First-principles data

* amorphous SiO₂ surface with 4.1 OH groups per nm², band of the C-C stretch of CH3 bonded to C (mixed with the N-C stretch of CH3 bonded to N; N-C stretch of CH2 bonded to C and N; the higher in wavenumber of 2 such; one mode per cell) at the reacting site after the step O-H* + (O)2Hf(NEtMe)2* → (O)3Hf(NEtMe)* + HNEtMe (earlier: Hf(NEtMe)4 binds at O-H and loses NEtMe as HNEtMe, then the grafted group loses NEtMe as HNEtMe to another O-H), 1.5 nm² supercell: r2SCAN+rVV10 (remark: such values missed their lab check in r2SCAN+rVV10; one small patch, and a learned potential made the glass; the product may have lower forms) wave number (harmonic) 1014 cm^-1